We ran DFT (r2SCAN) on pyrochlore Gd2Hf2O7 and found that its modulus of elasticity in shear is 101 GPa and its Young's modulus is 257 GPa.
When Ba5Nb4O15 (space group P-3m1) is calculated with DFT (r2SCAN), the modulus of elasticity in shear is 63 GPa and the Young's modulus is 161 GPa.
We ran DFT (r2SCAN) on orthorhombic CaFe2O4 (space group Cmcm, orthorhombic) and found that its modulus of elasticity in shear is 85 GPa and its Young's modulus is 220 GPa.
We ran r2SCAN+rVV10 on Ba3InAs3 (space group Pnma) and found that its modulus of elasticity in shear is 20 GPa and its Young's modulus is 50 GPa.
We ran DFT (r2SCAN) on trigonal CIn6V10 (space group P-31m, trigonal) and found that its modulus of elasticity in shear is 49 GPa and its Young's modulus is 118 GPa.
We ran DFT (r2SCAN) on rhombohedral B6InLa4Ni2 (space group R-3m, rhombohedral) and found that its modulus of elasticity in shear is 71 GPa and its Young's modulus is 168 GPa.
We ran DFT (r2SCAN) on cubic Co3Ni (space group Pm-3m, cubic) and found that its modulus of elasticity in shear is 86 GPa and its Young's modulus is 228 GPa.
When tetragonal Ag8NdZn4 (space group I4/mmm, tetragonal) is calculated with DFT (r2SCAN), the modulus of elasticity in shear is 27 GPa and the Young's modulus is 74 GPa.